With r2SCAN+rVV10, we obtain for a surface Hf atom (bonded to 5 O and N, and to O of the adsorbate; 1.1 Å below the adsorbate-free surface's top heavy atom) beside intact adsorbed O3 on aminated (001) surface of monoclinic HfO2 with 3.8 bridging NH2 and 3.8 bridging OH groups per nm² (adsorbate coverage of 0.95 per nm²) (remark: the surface is metastable, as it has a lower form; at best metastable, as a reacted form is lower; a bond of the surface opens) a shortest bond length Hf-O of 2.00 Å, a longest bond length Hf-O of 2.29 Å, a bond length Hf-N of 2.44 Å and a bond length Hf-O (to the adsorbate) of 2.12 Å.